DFT results

Task: estimate the PBEsol result for CdAl2Se2Te2 (Ama2) (ordering with C2 symmetry, 50% of pairs unlike).
Answer: volume 28.7 Å³ per atom

Task: estimate the GFN1-xTB (tight binding) result for SiGe5 (P2_1).
Answer: volume 22.0 Å³ per atom

Q: What does MACE-MPA-0 (machine-learned potential) give for Pb4AlGa3Si4H4 (P3m1) (remark: doubtful: it relaxed to a cell whose proportions differ from the given one's by over 8%)?
A: The shear modulus (Hill average) is 16.89 GPa, the Young's modulus (Hill average) is 44.85 GPa, the elastic constant C11 is 87.65 GPa, the elastic constant C12 is 37.68 GPa, the elastic constant C13 is 34.50 GPa and the elastic constant C33 is 40.06 GPa.

Task: estimate the PBEsol result for ilmenite-type MnNiO3 (R-3) (-2.4% biaxial strain in the (11-20) plane, other dimensions held).
Answer: largest spin moment on one atom 2.350 μB, energy relative to the unstrained cell 17.89 meV/atom and mean in-plane stress, positive in tension -13.38 GPa
When unstrained MnNiO3 (R-3) is measured, the ordered moment is 2.2 μB (for Mn, neutron diffraction).

Q: What does PBE give for WNb2 (P-3m1)?
A: The volume is 17.3 Å³ per atom.

Task: estimate the PBE+D3(BJ) result for Hf2VS6 (P-3m1).
Answer: calculated band gap 0.00 eV

Task: estimate the bond-order (force field) result for cubic zinc telluride ((001) in-plane biaxial strain of +0.75%).
Answer: energy relative to the unstrained cell 0.622 meV/atom and mean in-plane stress, positive in tension 0.478 GPa

Q: What does revPBE give for Ti2TaRu3 (P4/mmm) (remark: doubtful)?
A: The density of states within about 0.2 eV of the Fermi level is 0.521 states/eV per atom.